Calculated properties

amorphous In-Zn oxide (In:Zn = 5:1), O atom (bonded to 3 In; 3.99 Å from the defect) at interstitial H (charge -1; as H on metal; nearest metals Zn at 1.7 Å, In at 1.9 Å, In at 2.3 Å, In at 3.1 Å and In at 3.4 Å) by DFT (r2SCAN) (remark: not checked against measurements; a learned potential made the glass; usually not the lowest form at this charge; without the cell's charged background, about 0.2 eV higher per unit of positive charge; with the core hole its sign may differ) -> initial-state O 1s binding energy relative to the average for oxygen in the defect-free film -0.38 eV, initial-state oxygen 1s core-electron binding energy minus that of the same atom without the defect 0.05 eV